| Compound | Space group | System | Method | Calculated VBM–CBM gap [eV] |
|---|---|---|---|---|
| NbWMoSe₆ | P3m1, No. 156 | - | OFR2 | 0.00 |
| HgHO | C2/m, No. 12 | - | r2SCANh | 0.68 |
| CO₂ phase III | - | under an applied pressure of 4 GPa | rev-vdW-DF2 | 6.34 |
| ordered CuIn₀.₅Al₀.₅O₂ | P2/m, No. 10 | under an applied pressure of 4.5 GPa | GW (G0W0@PBE) | 2.41 |
| Hf3S5Te | P3m1 | +3.6% biaxial strain in the (0001) plane, other dimensions held | HSE06+D3(BJ) | 0.36 |
| IrIn₂BiO₈ | Cmmm, No. 65 | - | HSE06 | 1.39 |
| TiHfZrTaSe₈ | Cm, No. 8 | - | optB88-vdW | 0.00 |
| Cu₂Sc₄AsPSe₄ | C222, No. 21 | - | HSE06 | 1.45 |
| CsAgAu₂Se₂ | C2/m, No. 12 | (001)-plane biaxial strain: +1.6% | HSE06 | 2.65 |
| ordered Ta₀.₅Nb₀.₅NiSi | Pmn2₁, No. 31 | under an applied pressure of 12 GPa | HSE06 | 0.00 |
| NaHf₂N₃ | P3̄m1, No. 164 | - | DD-PBE0 | 2.87 |
| Mg₂AlNbO₆ | Fm3̄m, No. 225 | - | r2SCANh | 3.23 |
| ordered Si₀.₅Sn₀.₅ | F4̄3m, No. 216 | - | r2SCAN | 0.77 |
| C₂₆H₁₆O₂ | P2₁/c, No. 14 | (010)-plane biaxial strain: +2% | LDA | 1.88 |
| SbN₉ | R3̄, No. 148 | under an applied pressure of 2 GPa | HSE12s | 3.56 |
| CdZn5O6 | P3m1 | - | LAK | 0.73 |